{"compound": "N-Nb2O5", "space_group": "C2/m", "method": "DFT-r2SCAN", "calculated E_gap [eV]": 2.1, "expt.": "Nb2O5 (phase not stated): band gap = 3.4 eV (n-type)"}
{"compound": "In2Ga4SeS5", "space_group": "Cm", "method": "DFT (LDA)", "calculated E_gap [eV]": 0.8}
{"compound": "Pd3Ni7", "space_group": "C2/m", "method": "PBEsol+DMFT", "calculated E_gap [eV]": 0.0}
{"compound": "CoNi", "space_group": "R-3m", "method": "DFT-HSE06", "calculated E_gap [eV]": 0.0}
{"compound": "C7H3BrN4", "space_group": "P21", "system": "at 1.5 GPa", "method": "RS-DDH", "calculated E_gap [eV]": 4.3}
{"compound": "SnTiMoSe6", "space_group": "P3m1", "system": "at the lattice parameters of SnZrMoSe6", "method": "r2SCAN+rVV10", "calculated E_gap [eV]": 0.0}
{"compound": "HgS", "space_group": "P3m1", "method": "DFT-HSE06", "calculated E_gap [eV]": 0.4, "expt.": "HgS (cinnabar (alpha), P3121): band gap = 2.1 eV (direct)"}
{"compound": "Al2InGa5As7Sb", "space_group": "Pm", "system": "+1% uniaxial strain along [001], other dimensions held", "method": "DFT-HSE06", "remark": "doubtful: the result may owe much to the strain of another method's geometry", "calculated E_gap [eV]": 0.3}